Computed values

## BeP2 (C2/c), Mg substituting for Be (site 2 of 2), 1 in 8
DFT (LDA) results
calculated largest energy gap near the Fermi level: 0.629 eV
calculated HOMO-LUMO energy gap ΔE<sub>HL</sub>: 0.629 eV

## Sr<sub>2</sub>Au<sub>4</sub>AgGa<sub>3</sub> (C222, no. 21), neutral Ag on the Ga site (4-fold site), simulation box of 30 atoms
DFT-r2SCAN results
density of electronic states g(E) within roughly 0.4 eV on either side of the Fermi level: 0.381 states/eV per atom

## Sr2SbBr (I41/amd)
DFT-r2SCAN results
incompressibility: 26 GPa

## Li<sub>2</sub>HfTiRh<sub>2</sub>Pb<sub>2</sub> (P-4m2, no. 115)
DFT-r2SCAN results
atomic volume: 17 Å3/atom

## Pt<sub>14</sub>BiSi<sub>20</sub> (P1, no. 1), near pair
DFT-r2SCAN results
minimum Bi–Bi separation: 3.438 Å

## CaY2Te3 (P-3m1), Se substituting for Te (next to 3 Ca and 3 Y), 1 in 27
DFT-r2SCAN results
density of electronic states g(E) within roughly 0.4 eV on either side of the Fermi level: 0.383 states/eV per atom

## In<sub>4</sub>Se<sub>3</sub>S, P incorporated on the S sublattice (site 2 of 2) in a sheet, site fraction 1/4
DFT-r2SCAN results
electron affinity (EA): 5.5 eV

## Rb<sub>4</sub>IrO<sub>4</sub> (C2/m, no. 12), neutral Ir vacancy defect, simulation box of 36 atoms
DFT (LDA) results
remark: doubtful: the moment doesn't fit the electron count, so bands are partly filled on this k-mesh
net spin magnetic moment per cell: 9.503 Bohr magnetons
maximum site-projected spin moment: 1.174 Bohr magnetons

## RbO<sub>2</sub>F<sub>2</sub> (100) surface (C2/m, no. 12), d<sub>slab</sub> = 10.0 Å
HSEsol results
remark: doubtful: it includes the strain energy of another functional's geometry
surface energy: 0.1 J/m^2

## Zn<sub>3</sub>CuO<sub>4</sub> (Pm-3m, no. 221)
vdW-DF-C09 results
incompressibility: 202 GPa

## V<sub>3</sub>Cr<sub>3</sub>W<sub>2</sub> (C2, no. 5)
TM results
remark: doubtful: it includes the strain energy of another functional's geometry
enthalpy of formation: 0.0 eV per atom

## ZnCo<sub>3</sub>Te<sub>4</sub>O<sub>12</sub> (P-1, no. 2)
DFT-HSE06 results
remark: not the ground state
atomic volume: 12 Å3/atom

## Y<sub>3</sub>BiO<sub>6</sub> (R-3, no. 148), Ge incorporated on the Bi sublattice (site 2 of 2), site fraction 1/4
r2SCAN+rVV10 results
net spin magnetic moment per cell: 1 Bohr magnetons
maximum site-projected spin moment: 0.269 Bohr magnetons

## InAl<sub>3</sub>N<sub>4</sub> (11-20) surface (R3m, no. 160), d<sub>slab</sub> = 4.8 Å
DFT-r2SCAN results
calculated band gap: 1.2 eV

## Sc2Mn2Fe3CoC2 (Fmmm)
DFT-r2SCAN results
remark: doubtful
magnetic moment: 1.0 μ_B/atom

## W4C3 (R-3m)
DFT-PBEsol results
atomic volume: 11 Å3/atom

## SmAsTe (010) surface (Pnma, no. 62), d<sub>slab</sub> = 4.0 Å
DFT-PBEsol results
average distance from each atom to its closest neighbor: 2.714 Å
distance between the top and bottom atomic planes of the slab: 3.381 Å
shortest interatomic distance d<sub>min</sub>: 2.450 Å

## HfZrSn<sub>2</sub>S<sub>8</sub> (P2/m, no. 10)
r2SCAN+D3(BJ) results
average distance between Sn and its 6 nearest neighbours: 2.570 Å

## Ca<sub>2</sub>W<sub>2</sub>N<sub>5</sub> (110) surface (C2/m, no. 12), d<sub>slab</sub> = 14.0 Å
DFT-HSE06 results
electron affinity (EA): 1.5 eV

## Y<sub>2</sub>MnIr<sub>4</sub>Si<sub>3</sub> (P-4m2, no. 115), Sc incorporated on the Y sublattice, site fraction 1/8
DFT-PBEsol results
remark: not the ground state
density of electronic states g(E) within roughly 0.4 eV on either side of the Fermi level: 0.602 states/eV per atom
spin polarization P close to the Fermi level: -10.52 %
net spin magnetic moment per cell: 6.27 Bohr magnetons
maximum site-projected spin moment: 1.714 Bohr magnetons

## SrMgAu (Pnma), (010) surface, 6.7 Å film
PET-OMat-S (machine-learned potential) results
surface energy: 0.6 J/m^2

## WTiSi2C4 (P3m1), (11-20) surface, 4.7 Å film
DFT-HSE06 results
remark: doubtful: it includes the strain energy of another functional's geometry
surface energy: 2.2 J/m^2

## Li2PdBr6 (P-31m), neutral Li-on-Br antisite, 27-atom cell, from the pure elements
DFT (LDA) results
remark: doubtful: it includes the strain energy of another functional's geometry
formation energy E<sub>f</sub>: -1.1 eV

## PrZn3P3 (P63/mmc), Sr substituting for Pr, 1 in 6
DFT-r2SCAN results
density of electronic states g(E) within roughly 0.4 eV on either side of the Fermi level: 0.406 states/eV per atom
spin polarization P close to the Fermi level: 76.05 %
net spin magnetic moment per cell: 9.758 Bohr magnetons
maximum site-projected spin moment: 2.068 Bohr magnetons